DFT results

According to ωB97M-V/SMD//B3LYP-D4, the first intermediate in the aqueous cleavage of the Ga-P bond of Ga(OH)2(H2O)-PH2 (a cluster model of GaP) by acetic acid (3 further explicit waters, etchant at 1 mol/L, a path on which the metal first binds the new group; at this point: with the bond whole and a new group other than water on the metal) has a Ga-P WBO (bond to leaving group) of 0.97, an IAO net charge q(Ga) of the central atom of 1.08 e and a net atomic charge of the leaving P from IAO population analysis of -0.20 e.

According to transition-state theory on ωB97M-V//r2SCAN+rVV10, the reaction Ge-H* + Ge2H6 → Ge-GeH3* + GeH4 on Si0.5Ge0.5(100)-2×1 surface with one hydrogen atom bonded to each end of every dimer (1.22 nm² cell, gas at 10 Pa) (remark: r2SCAN+rVV10 missed its lab check on sticking probabilities; one random arrangement of the alloy; with estimated vibrations) has a common logarithm of the forward reaction rate coefficient (per second, from the adsorbed state) at 250 °C of -13.4.

According to ωB97M-V/SMD//B3LYP-D4, the second transition state in the aqueous cleavage of the Si-O bond of Si(OSi(OH)3)2(OH)-OSi(OH)3 (a cluster model of SiO2) by HF2⁻ (3 further explicit waters, etchant at 1 mol/L, associative path; at this point: Si-O breaks and H transfer) has a Si-O WBO (bond to leaving group) of 0.39, an IAO net charge q(Si) of the central atom of 1.93 e and a net atomic charge of the leaving O from IAO population analysis of -0.92 e.

According to HSE06 on r2SCAN+rVV10 geometries, antipolar orthorhombic (Pbca) HfO2 with Ti on 3.12% of the cation sites (stress-free, one quasi-random Hf31TiO64 cell) (remark: not checked against measurements) has a calculated VBM–CBM gap (counting any defect levels) of 4.8 eV.

At the r2SCAN level, interstitial Y in diamond cubic Si (space group Fd-3m) (net spin 1 μB at charge +2 and 2 μB at charge +1) (remark: the spin is unsure; such energies were too low in their lab check) shows a vertical emission energy for radiative capture of an electron by the defect in charge state +2 of 0.40 eV, a vertical photoionization energy for electron emission from charge state +1 of 0.51 eV, a vertical emission energy for radiative capture of a hole by the defect in charge state +1 of 0.27 eV and a vertical optical ionization energy, hole to the valence band, initial charge state +2 of 0.37 eV.

At the harmonic transition-state theory on r2SCAN+rVV10//rev-vdW-DF2 level, the elementary step SiF2* → SiF* + F* at the Ni/Si-terminated (111) surface of NiSi (remark: the same calculation in rev-vdW-DF2 missed its lab check on barriers; the surface itself rearranges; no saddle, as the path falls straight to the products) shows a log10(k1/s⁻¹), forward step, T = 200 °C of 9.6, a log10(k1/s⁻¹), forward step, T = 300 °C of 10.1, a log10(k1/s⁻¹), forward step, T = 400 °C of 10.4, a log10 kb (s⁻¹ per site, unit coverages) at 300 °C of 2.9 and a log10 of the reaction probability per incident gas molecule at 300 °C of 0.0.

According to r2SCAN+rVV10, the reaction AcOH → OAc* + H* (by O-H scission; AcOH = acetic acid) on Cu2O(100) slab with 5.6 bridge-bonded OH per nm² (native Cu oxide model) (1.43 nm² cell) (remark: this method missed its lab check on barriers) has an energy barrier with respect to the adsorbed state of 0.49 eV and an energy of the transition state with respect to the separated reactants of -0.46 eV.

At the PBEsol ΔSCF on r2SCAN+rVV10 geometries level, an Al atom (in AlClHO; bonded to O and Cl, and to 3 O of the surface) of the adsorbed product of the step O-AlCl2* + H2O → O-AlCl(OH)* + HCl (earlier: AlCl3 monomer binds at O-H and loses Cl as HCl) on hydroxylated α-Al2O3(0001) (15.3 bridging OH/nm²) (coverage 0.73 per nm²) (remark: not checked against measurements; the product may have lower forms) shows an Al 2p3/2 binding energy shift relative to Al bonded to 3 Cl in gas-phase AlCl3 of -4.40 eV.